DFT results

Crystal; Symmetry; Case; Method; Remark; Calculated band-gap energy [eV]; lab value
Ga3InAs4; Cm; -; r²SCAN+D3(BJ); -; 0.19; In0.25Ga0.75As (alloy, F-43m): band gap 1.18 eV (film, strained on GaAs, optical measurement)
Cd1 Cu2 O4 Sn1; C2/m; biaxially strained by +2% in the (001) plane, cell otherwise fixed; SCAN; -; 0.20; -
Al5 B1 N6; R3; -; WC; -; 4.55; -
ZnWO4; P2/c; +1.5% uniaxial strain along [100]; GW (G0W0 from PBE); -; 4.32; -
S1 Se1 Zr1; -; 2D sheet; GLLB-SC; -; 1.48; -
vacancy-ordered double perovskite potassium hexachlorotitanate(IV); Fm-3m; -; WC; -; 2.05; -
Co1 Pd1 Sn4; P4/mmm; -; RPBE; -; 0.00; -
K2 O3 Pb1 Sn1; C2; (001) biaxial strain, ε = +1%; HSE06@PBE; doubtful: the step to a band edge, which was taken from another method's bands, may not hold here; 1.91; -
Ba2 O6 Sn1 Ti1; P4/mmm; +2.4% [001] uniaxial strain, lateral dimensions fixed; PBE; -; 1.49; -
As1 Nb3 P5 Ta3; Cm; -2.4% strain applied along the [001] axis; PBEsol; -; 0.00; -
magnesium zirconium trioxide; I4/mcm; -; LDA; -; 1.93; -
thallium arsenic selenide; R3m; fixed Tl₃AsS₃ cell; HSEsol; -; 0.78; unstrained Tl3AsSe3 (R3m): band gap 1.3 eV
tantalum(V) oxide; Cm; +1.6% strain applied along the [001] axis; HSE06@PBE; -; 4.87; unstrained Ta2O5 (phase not stated): band gap 3.9 eV
sodium potassium niobate; R3m; +3.6% shear, axes [0001] and [1-100]; PBEsol; -; 1.81; -
Ca1 Hf1 O6 Pb1 Sn1; F-43m; -; HSE06; -; 4.85; -
Cd1 Hg1 Se2; P-4m2; -; PBE0; -; 1.03; -